First-principles data

compound  space group  case  functional  remark  result
Ta2Si  I4/mcm  freestanding nanowire (growth direction [110], diameter 0.65 nm), 18 atoms per repeat, as Ta12Si6  PBEsol on rescaled r2SCAN geometries  not checked against measurements  formation energy per atom relative to the parent bulk crystal at 0 K 1.879 eV per atom; excess energy per unit nominal surface area at 0 K 3.07 J m-2
Al3Ir  P63/mmc  freestanding 0.43-nm-thick (11-20)-oriented thin film, 2 atomic layers  RPBE on rescaled r2SCAN geometries  not checked against measurements  formation energy per atom relative to the parent bulk crystal at 0 K 0.573 eV per atom; excess energy per unit nominal surface area at 0 K 1.25 J m-2
ScAl  Pm-3m  free-standing 3.02 nm thick (111) film, 31 atomic layers, both faces Al-terminated  PBEsol on rescaled r2SCAN geometries  not checked against measurements  energy per atom relative to the bulk crystal at 0 K (excess atoms referenced to Al metal) 0.128 eV per atom; 0 K surface excess energy per nominal area with a metallic Al reservoir for off-stoichiometric atoms 1.64 J m-2
Re  P63/mmc  freestanding 0.45-nm-thick (0001)-oriented thin film, 2 atomic layers  RPBE on rescaled r2SCAN geometries  not checked against measurements  formation energy per atom relative to the parent bulk crystal at 0 K 0.997 eV per atom; excess energy per unit nominal surface area at 0 K 2.38 J m-2
Os2Al3  I4/mmm  freestanding nanowire (growth direction [110], diameter 0.99 nm), 25 atoms per repeat, as Al15Os10  RPBE on rescaled r2SCAN geometries  not checked against measurements; partly reconstructed from the ideal cut  formation energy per atom relative to the parent bulk crystal at 0 K 0.789 eV per atom; excess energy per unit nominal surface area at 0 K 2.25 J m-2
Pt2Si  I4/mmm  freestanding 1.83-nm-thick (112)-oriented thin film, 9 atomic layers  RPBE on rescaled r2SCAN geometries  not checked against measurements  formation energy per atom relative to the parent bulk crystal at 0 K 0.126 eV per atom; excess energy per unit nominal surface area at 0 K 1.17 J m-2
PdSi  Pnma  freestanding 1.84-nm-thick (001)-oriented thin film, 24 atomic layers, both faces Si-terminated and cut 0.73 Å above the next Pd layer  PBEsol on rescaled r2SCAN geometries  not checked against measurements  formation energy per atom relative to the parent bulk crystal at 0 K 0.178 eV per atom; excess energy per unit nominal surface area at 0 K 1.80 J m-2
Ti  P63/mmc  freestanding 1.39-nm-thick (0001)-oriented thin film, 6 atomic layers  RPBE on rescaled r2SCAN geometries  not checked against measurements  formation energy per atom relative to the parent bulk crystal at 0 K 0.285 eV per atom; excess energy per unit nominal surface area at 0 K 1.80 J m-2
RuSi  Pm-3m  freestanding 3.06-nm-thick (100)-oriented thin film, 21 atomic layers, both faces Si-terminated  DFT-r2SCAN  not checked against measurements  excess energy with respect to bulk at 0 K with diamond-cubic silicon as the reference for surplus atoms 0.117 eV per atom; excess energy per unit nominal surface area at 0 K with diamond-structure silicon as the reference for surplus atoms 2.31 J m-2
Cu2Al3  P-3m1  freestanding 2.99-nm-thick (0001)-oriented thin film, 30 atomic layers, both faces Al-terminated and cut 0.95 Å above the next Cu layer  PBEsol on rescaled r2SCAN geometries  not checked against measurements; run without spin, though it may be magnetic  formation energy per atom relative to the parent bulk crystal at 0 K 0.080 eV per atom; excess energy per unit nominal surface area at 0 K 1.33 J m-2
TaN  Fm-3m  free-standing 0.88 nm thick (100) film, 4 atomic layers  DFT-r2SCAN  not checked against measurements  formation energy per atom relative to the parent bulk crystal at 0 K 0.127 eV per atom; excess energy per unit nominal surface area at 0 K 0.84 J m-2
Al3Hf  I4/mmm  free-standing 0.81 nm thick (101) film, D022 structure, 9 atomic layers, both faces Al-terminated and cut 0.90 Å above the next Al layer  DFT-r2SCAN  not checked against measurements; partly reconstructed from the ideal cut  energy per atom relative to the bulk crystal at 0 K (excess atoms referenced to Al metal) 0.403 eV per atom; 0 K surface excess energy per nominal area with a metallic Al reservoir for off-stoichiometric atoms 1.53 J m-2
Al2Sc  Fd-3m  freestanding nanowire (growth direction [110], diameter 0.46 nm), 5 atoms per repeat, as Al3Sc2  RPBE on rescaled r2SCAN geometries  not checked against measurements  energy per atom relative to the bulk crystal at 0 K (excess atoms referenced to Sc metal) 1.444 eV per atom; 0 K surface excess energy per nominal area with a metallic Sc reservoir for off-stoichiometric atoms 1.45 J m-2
Pd2Al3  P-3m1  free-standing 0.21 nm thick (11-20) film, 1 atomic layer  DFT-r2SCAN  not checked against measurements  formation energy per atom relative to the parent bulk crystal at 0 K 1.321 eV per atom; excess energy per unit nominal surface area at 0 K 1.40 J m-2
HfN  Fm-3m  free-standing 0.44 nm diameter [100] nanowire, 6 atoms per repeat, as Hf3N3  PBEsol on rescaled r2SCAN geometries  not checked against measurements; run without spin, though it may be magnetic  formation energy per atom relative to the parent bulk crystal at 0 K 1.714 eV per atom; excess energy per unit nominal surface area at 0 K 2.67 J m-2
Pt2Al3  P-3m1  freestanding 0.44-nm-thick (10-10)-oriented thin film, 4 atomic layers, both faces Al-terminated  PBEsol on rescaled r2SCAN geometries  not checked against measurements  energy per atom relative to the bulk crystal at 0 K (excess atoms referenced to Al metal) 0.639 eV per atom; 0 K surface excess energy per nominal area with a metallic Al reservoir for off-stoichiometric atoms 1.41 J m-2